Within DFT-r2SCAN, K2MgZn3F12 (space group R-3m, #166) is found to have a density of states at the Fermi level of 0.27 per eV per atom. Within r2SCAN+rVV10, Y2MgP (space group R-3m, #166) is found to have a density of states at the Fermi level of 0.59 per eV per atom.